Simulation summary

* monoclinic Ca4InGe4 [C2/c]: r2SCAN, with independent particles optical constant k of the film at 193 nm 1.88, film RI at 193 nm 1.12